DFT results

ScAl2CON (space group R3m); r²SCAN; calculated gap's slope with the logarithm of the volume -0.13 eV; gap's slope with pressure 0.7 meV per GPa; calculated least direct gap's slope with the logarithm of the volume -3.80 eV
Ti2Si2O7 (space group C2/m, monoclinic); r²SCAN; calculated gap's slope with the logarithm of the volume 1.28 eV; gap's slope with pressure -7.9 meV per GPa; calculated least direct gap's slope with the logarithm of the volume 1.29 eV; growth of the moments for 1% more volume 0.33 %